First-principles data

Cu2PdSc4Mg (R-3m, rhombohedral) by HSE12s => electronic DOS in a window of about ±0.2 eV centered on the Fermi energy 0.582 states/eV per atom
(110)-oriented CuFeHf2 surface (Fm-3m, cubic), film thickness 6.7 Å by HSE06 => electronic DOS in a window of about ±0.2 eV centered on the Fermi energy 0.472 states/eV per atom, spin polarization near the Fermi level 1.59 %, largest atomic spin magnetic moment 2.349 Bohr magnetons
AlZnCuPd, thin (110)-oriented layer, thickness of about 11 Å, with substitution of the outermost Al by In by HSEsol => electronic DOS in a window of about ±0.2 eV centered on the Fermi energy 0.267 states/eV per atom
BaLaNi2As2 (P-3m1) by vdW-DF-C09 => electronic DOS in a window of about ±0.2 eV centered on the Fermi energy 0.499 states/eV per atom
Zr3VIn2C2 (P3m1) by LDA => electronic DOS in a window of about ±0.2 eV centered on the Fermi energy 0.396 states/eV per atom
Ag3Cu (P4/mmm), (110) surface, 6.0 Å film by HSE03 (remark: doubtful) => electronic DOS in a window of about ±0.2 eV centered on the Fermi energy 0.366 states/eV per atom
MgScRhPd (F-43m), (110) surface, 11.2 Å film by BLYP => electronic DOS in a window of about ±0.2 eV centered on the Fermi energy 0.519 states/eV per atom
(110)-oriented Zn4La surface (Cmcm, orthorhombic), film thickness 15.9 Å by PBEsol => electronic DOS in a window of about ±0.2 eV centered on the Fermi energy 0.651 states/eV per atom